* Sn<sub>2</sub>RbCsBr<sub>6</sub> (R32, rhombohedral): HSE06 (remark: doubtful: the cell and its end members may not have kept one structure) energy of mixing ΔE<sub>mix</sub> (reference states: CsSnBr<sub>3</sub> and RbSnBr<sub>3</sub>, both in space group R-3c) 1.305 meV/atom